DFT results

W3S5Se, two-dimensional crystal
functional: DFT (PBEsol)
remark: doubtful
electron affinity (EA): 3.59 eV

cubic KNaNiF6 [F-43m, No. 216]
functional: MS2
remark: doubtful: the cell and its end members may not have kept one structure
mixing energy relative to K2NiF6 and Na2NiF6 in the Fm-3m structure: 12.56 meV atom⁻¹

alpha-tin(111) [Fd-3m, No. 227], slab thickness 11.5 Å, H-passivated
functional: AM05
surface energy γ relative to the bulk crystal and gas-phase H2: 0.297 J m-2

B2 RuTi [Pm-3m]
functional: DFT (PBE)
mean density of states in a window of roughly ±0.2 eV centred on EF: 0.257 states/eV per atom
⟨vF⟩: 7.063 10⁵ m/s

NiAs-type nickel(II) telluride(10-10), film thickness 3.4 Å
functional: DFT (PBEsol)
electron work function: 4.41 eV

orthorhombic Fe2Co(100) [Fmmm, No. 69], film thickness 4.2 Å
functional: DFT (PBEsol)
mean NN distance: 2.363 Å
film thickness t from the outermost nuclear positions: 2.728 Å
minimum atomic pair distance r_min: 2.356 Å

triclinic Li3AgMg2C4O12 [P1, No. 1]
functional: DFT (PBE)
remark: doubtful
hole conductivity effective mass (directional harmonic mean): 7.369 m_0

In2AlSe3, two-dimensional crystal
functional: DFT (PBEsol)
E_f: -0.54 eV/atom

trigonal ordered Ge0.5Si0.5O2 [P321, No. 150]
functional: DFT (PBEsol)
calculated Eg: 3.64 eV

hexagonal SnC (tin carbide) [P63mc, No. 186], neutral Sn-site vacancy (site 1 of 2), (0001) biaxial strain ε = +0.8%, 32-atom cell, Sn-rich limit
functional: MACE-MPA-0 (machine-learned potential)
formation enthalpy: 4.30 eV

ordered GeAs0.5P0.5, two-dimensional crystal
functional: DFT (PBE)
ionisation energy: 5.40 eV

chalcopyrite magnesium silicon arsenide [I-42d, No. 122]
functional: r²SCAN+rVV10
second-order elastic constant C44: 47.38 GPa
νH: 0.296
speed of sound (longitudinal, polycrystalline): 5.495 km s⁻¹
transverse sound velocity vt of the polycrystalline aggregate: 2.957 km s⁻¹
Debye temperature ΘD from the average sound velocity: 344.6 K